Calculated properties

compound	case	theory	remark	average BEC of W along a [e]	⟨Z*bb⟩ of W [e]	average c-axis Born charge of tungsten [e]	average BEC of O along a [e]	⟨Z*bb⟩ of O [e]	average c-axis Born charge of oxygen [e]
anatase TiO2 with 1 Mg for Ti and 1 W for Ti in 8 formula units	lowest arrangement found, stress-free, space group P-42m, the ideal anatase cell's axes a ≤ b	PBEsol on r2SCAN+rVV10 geometries	not checked against measurements	5.93	5.93	7.55	-3.01	-3.01	-2.66